DFT results

scalar-relativistic Hartree-Fock predicts that an isolated pair of neutral Be and Fe atoms (lowest electronic state found, head-on collision, by centre-of-mass energy) (remark: not checked against measurements) has a r_min at 3000 eV of 0.1731 Å. scalar-relativistic MP2 predicts that a two-atom system of uncharged Al and As in free space (lowest electronic state found, head-on collision, vs. center-of-mass energy) (remark: not checked against measurements) has a r_min at 1000 eV of 0.4743 Å and a r_min at 3000 eV of 0.3141 Å. scalar-relativistic CCSD(T) gives a two-atom system of uncharged Na and Ga in free space (lowest electronic state found, head-on collision, vs. center-of-mass energy) (remark: not checked against measurements) a r_min at 1 eV of 2.085 Å, a r_min at 3 eV of 1.805 Å, a r_min at 10 eV of 1.431 Å, a r_min at 30 eV of 1.136 Å, a r_min at 100 eV of 0.876 Å and a r_min at 300 eV of 0.657 Å. scalar-relativistic ωB97M-V gives a two-atom system of uncharged K and Cu in free space (lowest electronic state found, head-on collision, vs. center-of-mass energy) (remark: not checked against measurements) a r_min at 1000 eV of 0.508 Å and a r_min at 3000 eV of 0.3385 Å.